DFT-r2SCAN run on tetragonal SrMoO₄ finished: formation energy per atom = -2.77 eV atom⁻¹; vs experiment: formation enthalpy -1561.1 kJ/mol (298 K)
r2SCAN+rVV10 run on orthorhombic Na₂BaMgBi₂ (#26) finished: formation energy per atom = -0.71 eV atom⁻¹
r2SCAN+rVV10 run on trigonal LiTlMg₂Te₃ (#156) finished: formation energy per atom = -0.89 eV atom⁻¹
DFT-r2SCAN run on Zr2Nb3Se (P4/nmm) finished: formation energy per atom = -0.43 eV atom⁻¹
r2SCAN+rVV10 run on LiCdPS4 (I-4) finished: formation energy per atom = -0.74 eV atom⁻¹
r2SCAN+rVV10 run on hexagonal ZnIn₂Ga₂O₇ (#194) finished: formation energy per atom = -1.82 eV atom⁻¹
DFT-r2SCAN run on cubic NaAuZn₂ (#225) finished: formation energy per atom = -0.15 eV atom⁻¹
DFT-r2SCAN run on A15 Ti₃Au finished: formation energy per atom = -0.39 eV atom⁻¹
DFT-r2SCAN run on orthorhombic MgNiAs (#62) finished: formation energy per atom = -0.50 eV atom⁻¹
DFT-r2SCAN run on rhombohedral Tl₂DyCuSe₃ (#160) finished: formation energy per atom = -1.06 eV atom⁻¹
DFT-r2SCAN run on K2ZnOsO6 (Fm-3m) finished: formation energy per atom = -1.46 eV atom⁻¹
DFT-r2SCAN run on tetragonal ZrMoGe (#129) finished: formation energy per atom = -0.58 eV atom⁻¹
DFT-r2SCAN run on triclinic CaPoF₆ (#1) finished: formation energy per atom = -3.04 eV atom⁻¹
DFT-r2SCAN run on orthorhombic RhHgCd (#47) finished: formation energy per atom = -0.14 eV atom⁻¹
DFT-r2SCAN run on tetragonal La₂Rh₂In (#127) finished: formation energy per atom = -0.78 eV atom⁻¹
DFT-r2SCAN run on NaCl-type CuBr finished: formation energy per atom = -0.18 eV atom⁻¹; vs experiment: CuBr (F-43m): formation enthalpy -25.3 kcal/mol (298 K)
DFT-r2SCAN run on tetragonal YPd₂As₂ (#139) finished: formation energy per atom = -0.84 eV atom⁻¹
DFT-r2SCAN run on Zr3Si2 (P4/mbm) finished: formation energy per atom = -0.93 eV atom⁻¹; vs experiment: formation enthalpy -92 kcal/mol (tetragonal)
DFT-r2SCAN run on cubic LiHoAl₂ (#225) finished: formation energy per atom = -0.24 eV atom⁻¹
r2SCAN+rVV10 run on orthorhombic BeICl (#65) finished: formation energy per atom = -1.17 eV atom⁻¹
DFT-r2SCAN run on orthorhombic NaBa₂O (#67) finished: formation energy per atom = -1.43 eV atom⁻¹
DFT-r2SCAN run on TbPo (Fm-3m) finished: formation energy per atom = -1.15 eV atom⁻¹
vdW-DF-cx run on ScOI (Pmmn) finished: formation energy per atom = -2.63 eV atom⁻¹
DFT-r2SCAN run on hexagonal Tc₂Ir₇C (#187) finished: formation energy per atom = -0.02 eV atom⁻¹